Simulation summary

DFT-r2SCAN gives epsilon-Hf3N2 a −ΔE for reaction with Mg(s) of 0.00 eV per Mg atom and a first-step magnesium uptake by weight of starting material of 0.0 %. r2SCAN+rVV10 predicts that Fm-3m Ar(111) on Fm-3m CeO2(111) has a separation work of 0.177 J/m², a minimum interfacial distance of 3.61 Å and an interface dipole Δ of -0.328 eV. r2SCAN+rVV10 gives a P2/c ZnWO4(110)/R-3c InF3(10-14) junction a separation work of 1.67 J/m², a minimum interfacial distance of 1.99 Å and an interface dipole Δ of -1.22 eV. HSE06 with spin–orbit coupling predicts that the Zn0.4375Mg0.5625S0.6875Te0.3125/ZnSSe (Se fraction 0.75) heterojunction, (001) orientation, at the in-plane lattice constant of ZnSe has a CBM of ZnS0.25Se0.75 relative to Zn0.4375Mg0.5625S0.6875Te0.3125 of -0.285 eV, a VBM of Zn0.4375Mg0.5625S0.6875Te0.3125 relative to ZnS0.25Se0.75 of 0.317 eV, a calculated Eg(Zn0.4375Mg0.5625S0.6875Te0.3125) of 2.40 eV and a calculated Eg(ZnS0.25Se0.75) of 2.43 eV. r2SCAN+rVV10 predicts that P4/nmm BiOF(001) on Pnma SrTa2O6(001) has a separation work of 0.989 J/m², a minimum interfacial distance of 2.14 Å and an interface dipole Δ of -0.248 eV. DFT-r2SCAN gives orthorhombic CaAgSi2 [Cmcm] a first-step nickel uptake by weight of starting material of 7.2 %. r2SCAN+rVV10 with HSE06 band edges gives P2_1/m ZrSe3(001) on R-3m Bi2GeTe4(0001) a VBM of ZrSe3 relative to Bi2GeTe4 of -0.553 eV and a CBM of ZrSe3 relative to Bi2GeTe4 of 0.0502 eV. r2SCAN+rVV10 predicts that Li(110) in contact with CaF2(111) has an equilibrium interfacial distance d0 of 2.19 Å. DFT-r2SCAN gives the Si(001)–CoSi interface, with Al segregated at the interface an interfacial energy σ of 1.49 J/m². DFT-PBEsol gives orthorhombic K2HfO3 [Pnma] an elastic shear modulus of 25 GPa and a Young's modulus E of 65 GPa. r2SCAN+rVV10 gives a Pnma Ni2Si(100)/P6_3/mmc Ti2AlN(0001) junction a separation work of 4.84 J/m², a minimum interfacial distance of 2.28 Å and a V_CPD of -0.311 eV. a dielectric-dependent hybrid with spin–orbit coupling gives the β-(Al0.25Ga0.75)2O3/β-Al1.25In0.5Ga0.25O3 heterojunction, (010) orientation, at the in-plane lattice constant of β-Ga2O3 a CBM of β-Al1.25In0.5Ga0.25O3 relative to β-(Al0.25Ga0.75)2O3 of -0.0629 eV, a calculated Eg(β-(Al0.25Ga0.75)2O3) of 5.44 eV and a calculated Eg(β-Al1.25In0.5Ga0.25O3) of 5.59 eV. HSE06 with spin–orbit coupling gives In0.75Al0.125Ga0.125As0.3125P0.6875/In0.75Al0.25As on In0.625Al0.375As(001) a CBM of In0.75Al0.25As relative to In0.75Al0.125Ga0.125As0.3125P0.6875 of -0.143 eV, a VBM of In0.75Al0.125Ga0.125As0.3125P0.6875 relative to In0.75Al0.25As of -0.184 eV, a calculated Eg(In0.75Al0.125Ga0.125As0.3125P0.6875) of 1.19 eV and a calculated Eg(In0.75Al0.25As) of 0.866 eV. a dielectric-dependent hybrid with spin–orbit coupling gives the Ca0.5Pb0.5HfO3/SrZr0.75Hf0.25O3 heterojunction, (001) orientation, at the in-plane lattice constant of KTa0.25Nb0.75O3 (remark: this method failed a lab check: barrier for electrons) a CBM of SrZr0.75Hf0.25O3 relative to Ca0.5Pb0.5HfO3 of 0.0988 eV. a dielectric-dependent hybrid with spin–orbit coupling gives the β-(Al0.75Ga0.25)2O3/β-AlGaO3 heterojunction, (001) orientation, at the in-plane lattice constant of β-Al0.75Ga1.25O3 a CBM of β-AlGaO3 relative to β-(Al0.75Ga0.25)2O3 of -0.366 eV, a calculated Eg(β-(Al0.75Ga0.25)2O3) of 6.83 eV and a calculated Eg(β-AlGaO3) of 6.28 eV. DFT-r2SCAN gives the ZnSe(001)–Au interface an interfacial energy σ of 0.821 J/m². r2SCAN+rVV10 predicts that 2L-InTeI has an interfacial work of separation of 0.200 J/m², an interlayer shear stiffness of 8.92 GPa/nm and an interlayer gap measured between outermost atom centers of 2.39 Å. r2SCAN+rVV10 predicts that a C2/c Li3TaO4(001)/Pm-3m SrZrO3(100) junction has a separation work of 2.26 J/m², a minimum interfacial distance of 1.99 Å and an interface dipole Δ of 0.929 eV. r2SCAN+rVV10 gives I41/amd Sn(100) on P63/mcm Ti5Si3(0001), fit 3 a separation work of 2.48 J/m², a minimum interfacial distance of 2.73 Å and a V_CPD of 1.19 eV. r2SCAN+rVV10 with HSE06 band edges gives I4_1/a BaWO4(001) on P6_3/mmc WSe2(0001) a VBM of BaWO4 relative to WSe2 of -2.96 eV and a CBM of BaWO4 relative to WSe2 of 1.84 eV. HSE06 with r2SCAN's spin-orbit shift predicts that a PtSeS/MoS2 heterobilayer has a calculated Eg(MoS2) of 2.07 eV and a calculated Eg(PtSeS) of 2.11 eV. r2SCAN+rVV10 with HSE06 band edges predicts that Pbcm PbO(100) on P41212 SiO2(101) has a VBM of PbO relative to SiO2 of 3.37 eV and a CBM of PbO relative to SiO2 of -1.29 eV. r2SCAN+rVV10 predicts that Rh(001) in contact with polar orthorhombic hafnia-type ZrO2(110) (remark: this method failed a lab check: a work of adhesion's change between two substrates) has an ideal work of separation (W_sep) of 1.85 J/m², a work of adhesion (capped at twice the metal surface energy) of 1.85 J/m² and a contact angle of 113 °. r2SCAN+rVV10 gives P212121 BaSiO3(001) on R3m GeTe(11-20) a separation work of 0.461 J/m², a minimum interfacial distance of 1.96 Å and an interface dipole Δ of -1.69 eV. r2SCAN+rVV10 gives a R-3m LiPb(10-11)/C222_1 Y3TaO7(010) junction a minimum interfacial distance of 1.83 Å and an interface dipole Δ of 0.317 eV. r2SCAN+rVV10 with HSE06 band edges gives Fm-3m TbN(100) on Pnna GeAsSe(001) (remark: 4f levels left out) a VBM of TbN relative to GeAsSe of 1.32 eV and a CBM of TbN relative to GeAsSe of -0.230 eV. r2SCAN+rVV10 with HSE06 band edges predicts that C2/m CuNbO3(110) on Fm-3m KBr(100) has a VBM of CuNbO3 relative to KBr of 1.15 eV and a CBM of CuNbO3 relative to KBr of -2.12 eV. r2SCAN+rVV10 predicts that Fm-3m TaC(100) on Pm-3m Ca3BiN(100) has a minimum interfacial distance of 1.87 Å and an interface dipole Δ of 1.52 eV. r2SCAN+rVV10 predicts that a Fm-3m Pt(111)/Pnma NiSi(011) junction, lattice match 2 has a separation work of 4.16 J/m², a minimum interfacial distance of 2.27 Å and a V_CPD of 1.10 eV. r2SCAN+rVV10 with HSE06 band edges predicts that P-3m1 La2O2S(0001) on I-42d CuInSe2(101) has a VBM of La2O2S relative to CuInSe2 of -1.15 eV and a CBM of La2O2S relative to CuInSe2 of 2.19 eV. r2SCAN+rVV10 with HSE06 band edges predicts that a CdPSe3/In2Se3-tet heterobilayer has a CBM of CdPSe3 relative to In2Se3-tet of 0.131 eV. r2SCAN+rVV10 with HSE06 band edges predicts that P6_3/mmc NiAs(10-11) on Pnma LaAsTe(101) (remark: this method failed a lab check: a barrier's change between two metals on one substrate) has a barrier height ΦBn of 0.303 eV and a barrier height ΦBp of 0.152 eV.